## (2×2)-O/Ru(0001) (0.25 ML, hcp hollow), surface Ru atom (bonded to 9 Ru, and to 2 C of the adsorbate; 1.0 Å below the adsorbate-free surface's top heavy atom) beside intact adsorbed hexafluorobutadiene, surface coverage 0.99 nm⁻²
PBEsol ΔSCF on r2SCAN+rVV10 geometries results
remark: its lab check passed, but had no case like this; at best metastable, as a reacted form is lower; a bond of the surface opens
Ru 3d5/2 binding energy (referenced to the Fermi level, calibrated to one measured line): 279.81 eV
Ru 3d5/2 relative binding energy (substrate line set to zero): -0.18 eV

## clean RuAl(110) slab, surface Ru atom (bonded to 6 Al and 4 Ru, and to Cl of the adsorbate; level with the adsorbate-free surface's top heavy atom; one of 4 alike) beside reacted SiMeCl3 (split into CH3Si (on Al and Ru) and 3 × Cl (on Al and Ru)), surface coverage 1.00 nm⁻²
r2SCAN ΔSCF on r2SCAN+rVV10 geometries results
remark: its lab check passed, but had no case like this; its calibration, in a metal, may not carry over; other products may be lower
Ru 3d5/2 binding energy (referenced to the Fermi level, calibrated to one measured line): 278.58 eV